DFT results

Calculations on the NiSi2(1 1 1) surface in Fm-3m (thickness t = 6.2 Å) with LDA yield a density of states N(E) averaged over approximately EF ± 0.2 eV of 0.427 states/eV per atom.
Calculations on a 2D form of Hf3Se5S with HSE yield a calculated width of the largest electronic gap close to EF of 1.493 eV and a calculated energy gap between occupied and unoccupied states of 1.493 eV.
With MACE-MPA-0+D3(BJ) (machine-learned potential), we obtain for BiSbTe3 in P2/m a Hill-averaged shear modulus GH of 18.01 GPa and an isotropic Young's modulus in the Voigt–Reuss–Hill (VRH) scheme of 46.68 GPa.
Calculations on Ti2Cr6CN3 in C2 with SCAN (remark: doubtful: it includes the strain energy of another functional's geometry) yield a ΔE_mix vs. C222 Ti8CN3 and C222 Cr8CN3 of -1.887 meV/atom.